| compound | space group | case | method | remark | result | experiment |
|---|---|---|---|---|---|---|
| V₂MoAl | P4₂/mmc, No. 131 | - | PET-OMat-S (machine-learned potential) | - | incompressibility 169 GPa | - |
| TaCu5 | P4/mmm | (110) surface, 5.7 Å film | DFT (r2SCAN) | - | γ_surf 1.95 J/m^2 | - |
| Ag₄CuIn | Cm, No. 8 | neutral H in an interstitial position, 36-atom supercell, referenced to the pure elements | hybrid DFT (HSE06) | doubtful: it includes the strain energy of another functional's geometry | formation energy E_f 0.51 eV | - |
| ZrNi₅As | P4/mmm, No. 123 | Sn on the As site, substituted fraction x = 1/4 | r2SCAN+SOC | - | N(E) within ~0.4 eV of EF 0.404 states/eV per atom | - |
| CaMg5Se6 | C2/m | - | N12 | - | hole effective mass (harmonic mean over directions) 0.352 mₑ | - |
| cadmium selenide | R3m, No. 160 | neutral Li in an interstitial position, 24-atom simulation cell | DFT-LDA | - | calculated widest DOS gap near the Fermi level EF 0.301 eV; calculated energy gap between occupied and unoccupied states 0.000 eV | undoped CdSe (phase not stated): band gap = 1.74 eV (bulk material) |
| AgAuCl4 | - | sheet | GAM | - | electron affinity χ 5.92 eV | - |
| Ta₂Mo₉ | P1̄, No. 2 | - | DFT (r2SCAN) | - | N(E) within ~0.4 eV of EF 0.473 states/eV per atom | - |